| formula | symmetry | case | method | conduction-band effective mass [mₑ] |
|---|---|---|---|---|
| ordered Mg₀.₅Zn₀.₅S | P3m1, No. 156 | periodic 2/2 multilayer | HSE | 0.23 |